DFT results

* Hf3Zr6N (Cmc21), (100) surface, slab: large: BEEF-vdW, on RPBE's structures E_ads(F) from BEEF-vdW -2.502 eV